Calculated properties

Q: What does HISS give for the S(C)–C(i) complex in 4H-SiC (#186) (on the hexagonal site of C, net spin 1 μB at charge +1 and 0 μB at charge 0, in a metastable form at charge 0) (remark: such barriers missed their lab check, and real ones can be far lower)?
A: The Marcus capture barrier (hole capture at charge 0) is 0.75 eV.

Task: estimate the HISS result for Se on O's site in monoclinic ZrO2 (P21/c) (on the O site with 3 Zr neighbours at a mean 2.09 Å, net spin 1 μB at charge +1 and 0 μB at charge 0) (remark: it has rearranged away from the named sites; one charge is never the lowest (negative U); the host also self-traps holes; such barriers missed their lab check, and real ones can be far lower).
Answer: Marcus capture barrier (hole capture at charge 0) 0.34 eV

Q: What does DD-r2SCAN give for V(Al) in theta-Al2O3 (on the Al site with 4 O neighbours at a mean 1.77 Å, net spin 2 μB at charge -1 and 1 μB at charge -2, in a metastable form at charge -2) (remark: such barriers missed their lab check, and real ones can be far lower)?
A: The Marcus capture barrier (electron capture at charge -1) is 1.75 eV and the Marcus capture barrier (hole capture at charge -2) is 0.70 eV.

Q: What does DD-r2SCAN give for Os(Ti) in rutile (TiO2) (net spin 2 μB at charge 0 and 1 μB at charge -1) (remark: the carrier changes its orbital on the way; depends on the cell's size; such barriers missed their lab check, and real ones can be far lower)?
A: The Marcus capture barrier (electron capture at charge 0) is 0.00 eV.

Q: What does HSE06 hybrid DFT give for Au on Si's site next to N on Si's site in diamond cubic Si (Fd-3m) (net spin 2 μB at charge 0 and 1 μB at charge -1) (remark: the spin is unsure; such barriers missed their lab check, and real ones can be far lower)?
A: The Marcus capture barrier (electron capture at charge 0) is 0.10 eV and the Marcus capture barrier (hole capture at charge -1) is 0.53 eV.

Task: estimate the r2SCAN meta-GGA result for the Al(Ga)–Li(Ga) complex in wurtzite GaN (net spin 1 μB at charge -1 and 0 μB at charge -2) (remark: from an extrapolated curve; such barriers missed their lab check, and real ones can be far lower).
Answer: Marcus capture barrier (electron capture at charge -1) 0.73 eV, classical capture barrier from the configuration-coordinate curves (hole capture at charge -2) 0.08 eV and Marcus capture barrier (hole capture at charge -2) 0.03 eV

Q: What does HISS give for the Ta(Hf)–H(i) complex in HfZrO4 (#7) (net spin 0 μB at charge 0 and 1 μB at charge -1, in a metastable form at charge -1) (remark: such barriers missed their lab check, and real ones can be far lower)?
A: The Marcus capture barrier (electron capture at charge 0) is 0.01 eV.

Task: estimate the HSE06 hybrid DFT result for N(i) in bixbyite In2O3 (net spin 2 μB at charge +1 and 1 μB at charge 0) (remark: from an extrapolated curve; such barriers missed their lab check, and real ones can be far lower).
Answer: Marcus capture barrier (electron capture at charge +1) 0.14 eV

Q: What does HISS give for the Al(Hf)–Al(Hf) complex in monoclinic HfO2 (#14) (net spin 1 μB at charge -1 and 0 μB at charge -2, in a metastable form at charge -1) (remark: one charge is never the lowest (negative U); the host also self-traps holes; such barriers missed their lab check, and real ones can be far lower)?
A: The Marcus capture barrier (hole capture at charge -2) is 0.01 eV.

Task: estimate the r2SCAN meta-GGA result for the C(Si)–C(Si) complex in beta-Si3N4 (#176) (net spin 0 μB at charge -2 and 1 μB at charge -3, in a metastable form at charge -2) (remark: it has rearranged away from the named sites; one charge is never the lowest (negative U); the carrier changes its orbital on the way; one vibration describes it poorly; such barriers missed their lab check, and real ones can be far lower).
Answer: Marcus capture barrier (electron capture at charge -2) 0.06 eV

Task: estimate the DD-r2SCAN result for Al on Si's site next to C on Si's site in α-quartz SiO2 (P3221) (net spin 1 μB at charge 0 and 0 μB at charge -1) (remark: other motions may carry the capture; the carrier changes its orbital on the way; one vibration describes it poorly; such barriers missed their lab check, and real ones can be far lower).
Answer: Marcus capture barrier (electron capture at charge 0) 1.81 eV

Task: estimate the HISS result for F on O's site next to a vacancy of Ga in β-Ga2O3 (C2/m) (on the Ga site with 4 O neighbours at a mean 1.84 Å and the O site with 3 Ga neighbours at a mean 1.91 Å, net spin 2 μB at charge 0 and 1 μB at charge -1) (remark: such barriers missed their lab check, and real ones can be far lower).
Answer: Marcus capture barrier (electron capture at charge 0) 0.80 eV